| crystal | space group | theory | remark | energy of mixing from Pb4S2SeTe and Mg4S2SeTe in the P4mm structure [meV/atom] |
|---|---|---|---|---|
| MgPb$_3$S$_2$SeTe | I4mm | DFT (PBEsol) | doubtful: the cell and its end members may not have kept one structure | 38.84 |
| Mg5Pb3S4Se2Te2 | I4mm | HSE06 hybrid DFT | doubtful: it includes the strain energy of another functional's geometry | 129.2 |